First-principles data

Sn₅Ga₂Au₄ (C2/m) by DFT-r2SCAN -> maximum ρλ over the transport axes 12.4 ×10⁻¹⁶ Ω m²